Computed values

We ran RPBE//rev-vdW-DF2 on the reaction BHOH* → BH* + OH* on Mo(111) and found that its ETS − EIS, with the adsorbed reactant as initial state is 0.57 eV.